Simulation summary

hybrid DFT (HSE06) gives MgBe2H6 [C2] a magnetic moment of 0.0 μB/atom.
DFT (PBE) gives Rb2CuTaSe4 [Fddd] a formation energy of -1.0 eV/atom.
DFT (r2SCAN) predicts that AlB2-type MgB2 [P6/mmm, No. 191] has a density of 2.66 g/cm³, an energy above competing phases of -29 meV/atom, a cohesive energy of 4.88 eV/atom and a states at Fermi level of 0.22 per eV per atom. When it is measured, the density is 2.57 g/cm³ and the cohesive energy is 323.3 kcal/mol (derived from the formation enthalpy).
the learned potential PET-MAD gives LuSbO4 [P2/c, No. 13] a height above the crystal of the lowest other structure found, as a learned potential alone relaxes both of 14 meV per atom.
r²SCAN+U predicts that 4H hexagonal perovskite BaCrO3 has a largest atomic moment of 1.85 μB, a magnetisation of 0.36 T, a size of the spin polarisation at Fermi level of 100 % and a lead of parallel spins over the best other order of 10 meV per magnetic atom.
DFT (PBE) predicts that MoSCl [F-43m, No. 216] has a magnetic moment of 0.0 μB/atom.
hybrid DFT (HSE06) gives CaTiO3 [P63/mmc, No. 194] a theoretical band gap of 3.2 eV. In experiments on CaTiO3 (Pnma), the band gap is 3.62 eV.
DFT (PBE) predicts that HoMoBS [P63mc, No. 186] has a shear modulus of 79 GPa and a Young's modulus of 199 GPa.